Simulation summary

Calculations on Ti2PbSr3O9 (P-3m1) with MACE-MPA-0 (machine-learned potential) yield a minimum optical phonon frequency ω_min at the Γ point (imaginary modes negative) of -107.9 cm-1.
With r2SCAN, we obtain for rock-salt GeS an isotropic shear modulus μ (Hill approximation) of 53.48 GPa, a VRH-averaged elastic modulus E of 127.6 GPa, a single-crystal elastic constant C11 of 187.9 GPa, a single-crystal elastic constant C12 of 9.93 GPa and a single-crystal elastic constant C44 of 37.54 GPa.
With HSE06@PBE, we obtain for Cs2CdHgCl6 (Fm-3m) a computed direct band gap of 1.676 eV.
With MACE-MPA-0 (machine-learned potential), we obtain for Al3Ni (I4/mmm) (remark: without LO-TO splitting) a top zone-centre optical mode of 356 cm-1.